DFT results

amorphous Ga-Zn-O with Ga:Zn = 1:1, O atom (bonded to 2 Ga and 1 Zn at 1.79 to 1.95 Å), quenched sample no. 1, free of defects
functional: HSE06 on r2SCAN geometries
remark: such values missed their lab check; a learned potential made the glass
¹⁷O C_Q: 5.45 MHz

bare Ir(111) following fluorine adsorption, 15.7 × 10¹⁴ cm⁻² F added, removal of one surface atom as IrF(g), 0.76 nm² surface cell
functional: r2SCAN+rVV10
remark: not checked against measurements; an upper bound
ΔE<sub>rem</sub> (minimum over sites found, any ligands supplied by the surface): 7.48 eV

the gas-phase ion-pair formation e⁻ + GeMe3F → GeMe2F⁺ + CH3⁻ + e⁻
functional: r2SCAN-D4//ωB97X-D3(BJ)
remark: not checked against measurements
thermochemical threshold E<sub>th</sub>(0 K): 10.43 eV

β-Si3N4 in P63/m, O on N's site next to P on Si's site, charge -1, spin 1/2, on the N site with 3 Si at a mean 1.73 Å, about C1 symmetry, nucleus: P with 2 N at 1.74 to 1.76 Å, part of the defect and with the most spin
functional: PBEsol on HSE06 geometries
remark: this charge is never the stable one; the isotropic part lacks core polarization; in a test radical the isotropic part was over 25% off the all-electron value
A<sub>iso</sub>(³¹P): 239 MHz
dipolar ³¹P hyperfine coupling T (A∥ = A<sub>iso</sub> + 2T): 237 MHz

Ge–O bond cleavage in Ge(OH)<sub>3</sub>-OSi(OH)<sub>3</sub> (a cluster model of SiGe oxide) by HF and H<sub>3</sub>O⁺ in aqueous solution, microsolvated by 3 additional H2O, c(preassociated etchant) = 1 mol/L, associative path
functional: ωB97M-V/SMD//B3LYP-D4
remark: this method missed its lab check
reactant complex (RC) electronic energy relative to infinitely separated reactants: -57.6 kJ mol⁻¹
electronic energy of the first transition structure (Ge–F formation accompanied by H transfer) measured from the reactants at infinite separation: -45.8 kJ mol⁻¹
electronic energy of intermediate 1 (adduct) referenced to the infinitely separated reactants: -69.6 kJ mol⁻¹
second-step (H transfer) transition-state electronic energy relative to the reactants at infinite separation: -66.2 kJ mol⁻¹
electronic energy of the adduct intermediate IM2 with respect to the separated reactants: -72.9 kJ mol⁻¹
electronic energy ΔE of the third TS (rupture of the Ge–O bond) measured from the isolated reactants: -61.9 kJ mol⁻¹

surface-hydroxylated (0001) α-Al<sub>2</sub>O<sub>3</sub> (areal density of bridging OH = 15.3 nm⁻²), Si atom (in H2ISi; bonded to 2 H and I, and to O of the surface) of the adsorbed product of the step O-H* + SiH2I2 → O-SiH2I* + HI, adsorption density 0.73 nm⁻²
functional: r2SCAN ΔSCF on r2SCAN+rVV10 geometries
remark: not checked against measurements; the product may have lower forms
binding-energy shift ΔE<sub>B</sub> of the Si 2p3/2 level from that of Si bound to 2 H and 2 I in gaseous SiH<sub>2</sub>I<sub>2</sub>: -2.15 eV
Si 2p3/2 core-level shift in the initial-state approximation, referenced to Si with 2 H and 2 I bonded neighbours in gaseous SiH<sub>2</sub>I<sub>2</sub>: -1.60 eV
final-state contribution to the Si 2p3/2 core-level shift relative to Si bonded to 2 H and 2 I in gas-phase SiH<sub>2</sub>I<sub>2</sub>: -0.55 eV

gas-phase reaction ZnH(NHtBu) → ZnH(NH2) + Me2C=CH2
functional: PBE0-D3(BJ)
remark: not checked against measurements
single-step barrier height in enthalpy at 298 K: 261.7 kJ mol⁻¹
entropy of activation at 298 K and 1 bar (one step): 0 J/(mol K)

4H-SiC (P63mc) with Ga on 2.08% of the C sites (1.0×10²¹ cm⁻³), periodic array of neutral dopants, site beside 4 Si (hexagonal), at the undoped r2SCAN lattice, site symmetry 3m, no spin-orbit coupling
functional: HSE06 on r2SCAN geometries
remark: not checked against measurements; another form is close in energy, and other methods may prefer it; the valence band edge is ill-defined
computed mean energy of the second-lowest minority-spin Ga p level in the gap (above the valence band edge): 1.36 eV
computed bottom of the second-lowest minority-spin Ga p level in the gap (above the valence band edge): 1.28 eV
computed top of the second-lowest minority-spin Ga p level in the gap (above the valence band edge): 1.44 eV
filling of the second-lowest minority-spin Ga p level in the gap: 51 %
share on Ga of the second-lowest minority-spin Ga p level in the gap: 31 %

amorphous In-Ga-Zn oxide (In:Ga:Zn = 2:1:2), O atom (bonded to 1 In and 3 Zn at 1.92 to 2.05 Å), defect-free, quenched sample 1
functional: r2SCAN meta-GGA
remark: such values missed their lab check; a learned potential made the glass
¹⁷O C_Q: 1.57 MHz
η<sub>Q</sub>: 0.89

8-formula-unit SrTiO<sub>3</sub> perovskite supercell with 4 Ca substituted for Sr, one quasi-random cell, (110) film at -2% biaxial strain, space group Pm, pseudocubic axes a ≤ b, single domain at 0 K and fixed strain
functional: DFT-LDA
remark: the same calculation in r2SCAN+rVV10 missed its lab check; the perovskite cell's tilts and polarity may come from its cation order; for one orientation of the dopants; the cell is polar, so this may be a frozen ferroelectric's response; omits the quantum motion that keeps real SrTiO3 non-polar
average static dielectric constant: 91.8
static dielectric constant perpendicular to the film: 110
static dielectric constant along a: 156
static κ along the b axis: 50.2
static dielectric constant along c: 68.9

aqueous cleavage of the Si-O bond of SiF2-O in the ring SiF2O(SiH2O)4 (a cluster model of SiO2) by water, pure water, 3 explicit water molecules added, via the associative pathway
functional: ωB97M-V/SMD//B3LYP-D4
remark: this method missed its lab check
electronic energy of adduct INT3 minus the sum of the electronic energies of the isolated reactants: -18.8 kJ mol⁻¹
electronic energy of TS4 (Si–O bond cleavage) relative to the separated reactants: -17.8 kJ mol⁻¹
product complex (PC) electronic energy relative to infinitely separated reactants: -24.9 kJ mol⁻¹

amorphous In-Ga-Zn oxide (In:Ga:Zn = 1:3:2), O atom (bonded to 3 Ga; 2.53 Å from the defect) at an O vacancy holding one H (charge -1; as H on metal; the missing O was bonded to 2 Ga and 1 Zn; nearest metals Zn at 1.9 Å, Ga at 2.0 Å, Ga at 2.7 Å, Ga at 3.2 Å and In at 3.4 Å)
functional: r2SCAN meta-GGA
remark: such values missed their lab check; a learned potential made the glass; metals trap two of the electrons, and in HSE06 such forms are almost never as stable as charge +1
¹⁷O C_Q: 6.15 MHz
η<sub>Q</sub>: 0.09

TiSi(210) surface reaction SiCl<sub>3</sub>I* → SiCl<sub>2</sub>I* + Cl* (Si-terminated slab, cell edges b < c < a)
functional: RPBE//rev-vdW-DF2
remark: not checked against measurements
reaction energy with each species adsorbed separately: -1.25 eV

exchange reaction SiBr<sub>4</sub>(g) + AlH<sub>3</sub>(g) → SiHBr<sub>3</sub>(g) + AlH<sub>2</sub>Br(g)
functional: CCSD(T)//ωB97X-D3(BJ)
remark: not checked against measurements; its basis overbinds saddles with such heavy atoms, so the barrier is probably too low
enthalpy change at 298 K from the separated reactants to the singlet activated complex of step 1 of 2: 4.5 kJ mol⁻¹

gas-phase dissociative ionization e⁻ + Ru(chd)(CO) → Ru(chd) + CO⁺ + 2 e⁻, chd: 1,3-cyclohexadiene
functional: PBE0-D3(BJ)//ωB97X-D3(BJ)
remark: not checked against measurements
thermochemical threshold E<sub>th</sub>(0 K): 16.45 eV

In-Ga-Zn oxide (amorphous, 1:1:2 metal atomic ratio), O atom (neighbours In at 2.11 Å (which has 4 O), Zn at 2.18 Å (4 O), Zn at 2.23 Å (5 O), In at 2.28 Å (5 O); 2.64 Å from the defect) at an O vacancy (charge +1; the missing O was bonded to 2 In and 1 Ga; nearest metals Ga at 1.8 Å, In at 2.2 Å, In at 2.2 Å, Ga at 3.3 Å and Ga at 3.5 Å)
functional: r2SCAN meta-GGA
remark: not checked against measurements; a learned potential made the glass; it may ionize in a larger cell; this form is never the stable one in HSE06
¹⁷O Fermi contact term: -62.0 MHz
¹⁷O hyperfine principal value (smallest in magnitude): -51.8 MHz
¹⁷O hyperfine principal value (intermediate in magnitude): -52.7 MHz
principal ¹⁷O hyperfine coupling constant of largest magnitude: -81.3 MHz